Calculated properties

low-cristobalite SiO$_{2}$(101) (single-silanol coverage: 4.9 nm⁻²), band of the O-H stretch of weakly hydrogen-bonded OH bonded to Si (the lower in wavenumber of 2 such; one mode per cell) at the reacting site before the step O-H* + Hf(NEt2)4 → O-Hf(NEt2)3* + HNEt2, 1.6 nm² cell
functional: rev-vdW-DF2
bond length averaged over the stretching bonds: 0.981 Å